Simulation summary

According to LDA, SrPbW2O8 (I-4) has a ΔHf of -2.6 eV/atom.